The (110) surface of L10 NiPt [P4/mmm] (9.6 Å film) was studied in PBE, where its surface energy equals 2.05 J/m².
Within PBE0@PBE, a (010)-oriented surface of orthorhombic lithium selenoindate (4.3 Å film) is found to have an electron affinity of 3.37 eV.
Within PBE, a (100)-oriented surface of In2TeS [Pmn21] (4.3 Å film) is found to have a mean distance to the nearest neighbour of 2.592 Å, a distance between the film's outermost nuclei of 3.717 Å and a shortest distance between two atoms of 2.474 Å.
ScVSi2 [Pmn21] was studied in PBE, where its volume equals 15.5 Å³ per atom.